Formula & Space group & Case & Functional & Remark & Energy of formation [eV per atom] & expt. \\
\hline
trigonal GeSb$_2$Te$_4$ & - & - & MACE-MPA-0 (machine-learned potential) & - & -0.03 & formation enthalpy -79.14 kJ/mol, or -0.1172 eV/atom (layered tetradymite-like, 298 K, silver-saturated, extrapolated from 455-505 K, EMF of galvanic cells) \\
In$_4$P$_2$AsSb & Cm & - & DFT-PBEsol & doubtful: it includes the strain energy of another functional's geometry & -0.13 & - \\
GaPtY & P$\bar{6}$2m & - & DFT-PBEsol & - & -1.10 & - \\
W$_3$NbTa & I4mm & - & MACE-MPA-0 (machine-learned potential) & - & -0.09 & - \\
ReMoS$_4$ & Pm & ultrathin sheet, layer number N = 1 & SevenNet-0 (machine-learned potential) & doubtful: it includes the strain energy of another functional's geometry & -0.65 & - \\
Y2Si3N4O3 & P-421m & - & LAK & doubtful: it includes the strain energy of another functional's geometry & -2.36 & - \\
AlScO$_3$ & C2/m & - & DFT (LDA) & doubtful: it includes the strain energy of another functional's geometry & -3.54 & - \\
Pb$_3$C$_2$Ge & P3m1 & - & MACE-MPA-0 (machine-learned potential) & - & 1.11 & - \\